Compound & System & Theory & Remark & IP [eV] \\
\hline
GaTe & nanosheet, two layers, turned 180°, Te over Ga & r²SCAN & - & 5.1 \\
WSSe & nanosheet, two layers, parallel, S over Se & HSE & doubtful & 4.8 \\
ordered GaTe0.5Se0.5 & nanosheet, two layers, parallel, Se over Te & PBE+D3 & doubtful & 4.6 \\
BiSbTe3 & nanosheet, two layers, turned 180°, Te over a deeper Te & DFT-LDA & - & 5.1 \\